DFT results

Within r2SCAN, Pt$_2$Fe$_3$ in #139 is found to have an absorptive part of the interband relative permittivity at 3 eV of 16 and an absorptive part of the interband relative permittivity at 5 eV of 6.9. Ca2PdPt4Sb3 in P-4m2 was studied in r2SCAN, where its absorptive part of the interband relative permittivity at 3 eV equals 8.5 and its absorptive part of the interband relative permittivity at 5 eV equals 6.6. Within r2SCAN, CuRhNiSb in #216 is found to have an absorptive part of the interband relative permittivity at 3 eV of 11 and an absorptive part of the interband relative permittivity at 5 eV of 7.0. Within r2SCAN, GaInRh$_2$Ba in #129 is found to have an absorptive part of the interband relative permittivity at 0.5 eV of 73, an absorptive part of the interband relative permittivity at 0.75 eV of 45, an absorptive part of the interband relative permittivity at 1 eV of 41, an absorptive part of the interband relative permittivity at 1.25 eV of 33, an absorptive part of the interband relative permittivity at 1.5 eV of 25 and an absorptive part of the interband relative permittivity at 2 eV of 17. Within r2SCAN, Sn$_2$GaLa in #123 is found to have an absorptive part of the interband relative permittivity at 3 eV of 12 and an absorptive part of the interband relative permittivity at 5 eV of 6.7. Within r2SCAN, V13W3 in Amm2 is found to have an absorptive part of the interband relative permittivity at 3 eV of 20 and an absorptive part of the interband relative permittivity at 5 eV of 12. Within r2SCAN+rVV10, ZrPTe in #129 is found to have an absorptive part of the interband relative permittivity at 0.5 eV of 13, an absorptive part of the interband relative permittivity at 0.75 eV of 7.5, an absorptive part of the interband relative permittivity at 1 eV of 7.1, an absorptive part of the interband relative permittivity at 1.25 eV of 8.7, an absorptive part of the interband relative permittivity at 1.5 eV of 7.9 and an absorptive part of the interband relative permittivity at 2 eV of 7.8. Within r2SCAN, CaIr2ZnSi in P4/nmm is found to have an absorptive part of the interband relative permittivity at 0.5 eV of 31, an absorptive part of the interband relative permittivity at 0.75 eV of 42, an absorptive part of the interband relative permittivity at 1 eV of 39, an absorptive part of the interband relative permittivity at 1.25 eV of 31, an absorptive part of the interband relative permittivity at 1.5 eV of 26 and an absorptive part of the interband relative permittivity at 2 eV of 22. MgAgTe$_2$ in #38 was studied in r2SCAN+rVV10, where its absorptive part of the interband relative permittivity at 3 eV equals 2.5 and its absorptive part of the interband relative permittivity at 5 eV equals 11. Within r2SCAN, Pd₉Al₂Bi in P4/mmm, #123 is found to have an absorptive part of the interband relative permittivity at 3 eV of 13 and an absorptive part of the interband relative permittivity at 5 eV of 5.3. Within r2SCAN, UCaP$_2$ in #166 is found to have an absorptive part of the interband relative permittivity at 0.5 eV of 12, an absorptive part of the interband relative permittivity at 0.75 eV of 4.3, an absorptive part of the interband relative permittivity at 1 eV of 3.4, an absorptive part of the interband relative permittivity at 1.25 eV of 3.6, an absorptive part of the interband relative permittivity at 1.5 eV of 6.7 and an absorptive part of the interband relative permittivity at 2 eV of 11. CuIrRh$_2$Y$_4$ in #123 was studied in r2SCAN, where its absorptive part of the interband relative permittivity at 3 eV equals 9.7 and its absorptive part of the interband relative permittivity at 5 eV equals 11. antiperovskite InSc$_3$B was studied in r2SCAN, where its absorptive part of the interband relative permittivity at 3 eV equals 19 and its absorptive part of the interband relative permittivity at 5 eV equals 11. Within r2SCAN, Pd$_7$Tb$_3$P$_4$ in #12 is found to have an absorptive part of the interband relative permittivity at 3 eV of 12 and an absorptive part of the interband relative permittivity at 5 eV of 7.0. Nb$_{11}$Ti in #65 was studied in r2SCAN, where its absorptive part of the interband relative permittivity at 0.5 eV equals 99, its absorptive part of the interband relative permittivity at 0.75 eV equals 28, its absorptive part of the interband relative permittivity at 1 eV equals 18, its absorptive part of the interband relative permittivity at 1.25 eV equals 16, its absorptive part of the interband relative permittivity at 1.5 eV equals 15 and its absorptive part of the interband relative permittivity at 2 eV equals 16. Within r2SCAN+rVV10, Bi$_3$Y$_6$SbTe$_2$ in #12 is found to have an absorptive part of the interband relative permittivity at 0.5 eV of 2.1, an absorptive part of the interband relative permittivity at 0.75 eV of 0.56, an absorptive part of the interband relative permittivity at 1 eV of 1.1, an absorptive part of the interband relative permittivity at 1.25 eV of 3.9, an absorptive part of the interband relative permittivity at 1.5 eV of 4.8 and an absorptive part of the interband relative permittivity at 2 eV of 7.7. LiRuGa2 in Fm-3m was studied in r2SCAN, where its absorptive part of the interband relative permittivity at 0.5 eV equals 38, its absorptive part of the interband relative permittivity at 0.75 eV equals 39, its absorptive part of the interband relative permittivity at 1 eV equals 27, its absorptive part of the interband relative permittivity at 1.25 eV equals 18, its absorptive part of the interband relative permittivity at 1.5 eV equals 16 and its absorptive part of the interband relative permittivity at 2 eV equals 17. Sc2AgAu2Zn3 in P-4m2 was studied in r2SCAN, where its absorptive part of the interband relative permittivity at 3 eV equals 9.8 and its absorptive part of the interband relative permittivity at 5 eV equals 9.5. Cu$_3$PtMg$_2$ in #166 was studied in r2SCAN, where its absorptive part of the interband relative permittivity at 3 eV equals 8.5 and its absorptive part of the interband relative permittivity at 5 eV equals 5.1. ZnIrCoNb in #216 was studied in r2SCAN, where its absorptive part of the interband relative permittivity at 0.5 eV equals 40, its absorptive part of the interband relative permittivity at 0.75 eV equals 30, its absorptive part of the interband relative permittivity at 1 eV equals 21, its absorptive part of the interband relative permittivity at 1.25 eV equals 19, its absorptive part of the interband relative permittivity at 1.5 eV equals 19 and its absorptive part of the interband relative permittivity at 2 eV equals 23. Within r2SCAN, Zn$_3$Ag$_4$ in #191 is found to have an absorptive part of the interband relative permittivity at 0.5 eV of 43, an absorptive part of the interband relative permittivity at 0.75 eV of 17, an absorptive part of the interband relative permittivity at 1 eV of 14, an absorptive part of the interband relative permittivity at 1.25 eV of 15, an absorptive part of the interband relative permittivity at 1.5 eV of 14 and an absorptive part of the interband relative permittivity at 2 eV of 20. GaPtZr$_2$ in #11 was studied in r2SCAN, where its absorptive part of the interband relative permittivity at 3 eV equals 11 and its absorptive part of the interband relative permittivity at 5 eV equals 10. Within r2SCAN, IrNb$_2$Ti in #40 is found to have an absorptive part of the interband relative permittivity at 0.5 eV of 83, an absorptive part of the interband relative permittivity at 0.75 eV of 61, an absorptive part of the interband relative permittivity at 1 eV of 53, an absorptive part of the interband relative permittivity at 1.25 eV of 51, an absorptive part of the interband relative permittivity at 1.5 eV of 45 and an absorptive part of the interband relative permittivity at 2 eV of 36. Within r2SCAN, CuY$_4$Se$_3$ in #139 is found to have an absorptive part of the interband relative permittivity at 0.5 eV of 38, an absorptive part of the interband relative permittivity at 0.75 eV of 29, an absorptive part of the interband relative permittivity at 1 eV of 14, an absorptive part of the interband relative permittivity at 1.25 eV of 11, an absorptive part of the interband relative permittivity at 1.5 eV of 9.8 and an absorptive part of the interband relative permittivity at 2 eV of 8.4.